| Compound | Symmetry | Theory | Result |
|---|---|---|---|
| BiIn₃Te₂ | I4/mmm, #139 | DFT-PBEsol | calculated band gap 0.0 eV |
| Cl₄CsK₂Tl | P2/m, #10 | PET-OMat-S (machine-learned potential) | bulk modulus 15 GPa |